Computed values

YRhGa<sub>3</sub>Ge (space group I4mm) / r²SCAN / shortest Rh–Ge distance: 2.35 angstrom / shortest Rh–Ga distance: 2.40 angstrom / shortest Y–Ga distance: 2.99 angstrom / shortest Y–Ge distance: 3.01 angstrom
Y<sub>2</sub>ScAg<sub>2</sub> (space group P4/mbm) / r²SCAN / d<sub>NN</sub>(Ag–Ag): 2.95 angstrom / shortest Y–Ag distance: 3.00 angstrom / shortest Sc–Ag distance: 3.19 angstrom
CaFe<sub>3</sub>Al<sub>9</sub> (space group C2/m) / r²SCAN / shortest Fe–Al distance: 2.50 angstrom / shortest Ca–Al distance: 3.08 angstrom
UPuO<sub>5</sub> (space group C2/c) / r²SCAN+U / shortest U–O distance: 1.87 angstrom / shortest Pu–O distance: 2.14 angstrom
Fe3Ge4 (space group C2/m) / r²SCAN / shortest Fe–Ge distance: 2.40 angstrom / d<sub>NN</sub>(Fe–Fe): 2.41 angstrom
CsNaHfBr<sub>6</sub> (space group P-31c) / r²SCAN+rVV10 / shortest Hf–Br distance: 2.62 angstrom / shortest Na–Br distance: 2.90 angstrom / shortest Cs–Br distance: 3.56 angstrom
Tl<sub>2</sub>CuSnS<sub>4</sub> (space group I-4) / r²SCAN+rVV10 / shortest Cu–S distance: 2.27 angstrom / shortest Sn–S distance: 2.42 angstrom / shortest Tl–S distance: 3.09 angstrom
YMnRhSi<sub>2</sub> (space group I-4m2) / r²SCAN / d<sub>NN</sub>(Si–Si): 2.39 angstrom / shortest Mn–Si distance: 2.43 angstrom / shortest Rh–Si distance: 2.43 angstrom / shortest Y–Si distance: 3.05 angstrom